DFT results

crystal & system & method & remark & isotropic ³³S hyperfine coupling a [MHz] & axial ³³S hyperfine coupling b (A∥ = a + 2b) [MHz] \\
\hline
monoclinic hafnium oxide & pair made of a substitutional Ca impurity at the Hf site and a substitutional S impurity at the O site, charge +1, spin 1/2, on the O site with 3 Hf at a mean 2.08 Å, about C1 symmetry, nucleus: S with 1 O at 1.64 Å, 2 Hf at 2.50 to 2.60 Å and 1 Ca at 2.68 Å, part of the defect and with the most spin & DD-PBE0 on HSE06 geometries & this charge is never the stable one; the isotropic part lacks core polarization & 174 & 51.8 \\
low quartz (silica) & pair made of a substitutional Mg impurity at the Si site and a substitutional S impurity at the O site, charge -1, spin 1/2, about C1 symmetry, nucleus: S with 1 Si at 2.08 Å and 1 Mg at 2.53 Å, part of the defect and with the most spin & r²SCAN on HSE06 geometries & the isotropic part lacks core polarization & 54.5 & 72.7 \\
diamond cubic silicon & pair made of a S substitutional and a Zn substitutional, charge +1, spin 1/2, about Cs symmetry, nucleus: S with 3 Si at 2.34 to 2.35 Å and 1 Zn at 2.59 Å, part of the defect, 4.03 Å from the atom with the most spin & HSE06 & probably depends on the cell's size; the isotropic part lacks core polarization & -1.82 & 0.56 \\